First-principles data

Nb2CP MAX phase(11-20) slab, 6.5 Å film by r2SCAN => mean distance to the closest neighbouring atom 2.232 angstrom, geometric slab thickness excluding atomic radii 5.452 angstrom, smallest interatomic separation 2.130 angstrom
MgCuP(10-10) slab [#186], 6.8 Å film by r2SCAN => electron affinity 4.17 eV
LaZrAs [#129], neutral La antisite on the Zr site, 24-atom cell, from the pure elements by PET-OMAD-S (machine-learned potential) => defect formation energy 0.82 eV
Co2PtNiAl4 [#166] by HSE06 => density of states within about 0.4 eV of the Fermi energy 0.190 states/eV per atom, spin polarisation near the Fermi level 25.35 %, highest spin magnetic moment among all atomic sites 1.527 Bohr magnetons
Na2TiO3(001) slab [#15], 10.0 Å film by PBEsol+U => electron affinity 1.32 eV
GdLa2O3 [P-3m1], (10-10) surface, 12.2 Å film by PBEsol => surface energy γ 1.33 J/m²
MoPt6Ni5 [Immm] by EAM (force field) (remark: without LO-TO splitting) => highest Γ-point phonon frequency 236 cm-1
HfGe2(0001) slab [#180], 7.0 Å film by HSEsol (remark: doubtful) => density of states within about 0.2 eV of the Fermi energy 0.508 states/eV per atom
RbLi2YCl6 [R-3] by MACE-MPA-0 (machine-learned potential) (remark: without LO-TO splitting) => highest Γ-point phonon frequency 326 cm-1
hexagonal Y2O3 [#164], W-on-Y substitution, 1 in 18 by PBEsol => total spin moment ms of the cell 3 Bohr magnetons, highest spin magnetic moment among all atomic sites 1.396 Bohr magnetons
Hf4NiAl [#124], neutral vacancy on the Hf sublattice, 24-atom cell by mBEEF => density of states within about 0.4 eV of the Fermi energy 1.044 states/eV per atom
InGaTe3 [#1], neutral vacancy on the In sublattice, 30-atom cell by LDA => calculated largest gap near EF 0.615 eV, calculated energy gap between occupied and unoccupied states 0.000 eV
La3Cu2Sn2(100) slab [#71], 8.8 Å film by PBEsol => net spin moment 0.07 μB/atom
rock-salt GaTe, Bi-on-Ga substitution, 1 in 27 by r2SCAN (remark: doubtful) => substitution energy 0.53 eV
TiMo7 [P4/mmm], Nb substituting for Mo (site 2 of 4), 1 in 28 by BEEF-vdW => density of states within about 0.4 eV of the Fermi energy 0.606 states/eV per atom
Cs2NaTiF6 [#225] by PBEsol => formation energy per atom -3.06 eV atom⁻¹
Y8BTe4S3 [#166], Se-on-S substitution, 1 in 6 by optPBE-vdW (remark: doubtful: it includes the strain energy of another functional's geometry) => substitution energy 0.72 eV
Al2CO [#166] by r2SCAN => lattice constant a 3.060 angstrom, lattice parameter c 29.21 angstrom
MnP-type ZrTe(110) slab, 6.7 Å film by r²SCAN+D3(BJ)-ATM+SOC (remark: doubtful: it includes the strain energy of another functional's geometry) => surface energy γ 1.20 J/m²
VB3 [#12], neutral vacancy on the B sublattice (3-fold site), 24-atom cell by rMS-RPBEl => density of states within about 0.4 eV of the Fermi energy 0.269 states/eV per atom
TaFe2Pt(100) slab [#119], 7.4 Å film by HSEsol => net spin moment 1.28 μB/atom
HgZn3S3Se [#160] by PBEsol => me* 0.10 m0
RbBa2TaO5(100) slab [#71], 8.1 Å film by HSE06 => IP 4.27 eV
Cd2HgTe3(100) slab [#31], 9.2 Å film by PET-OMat-S (machine-learned potential) => surface energy γ 0.15 J/m²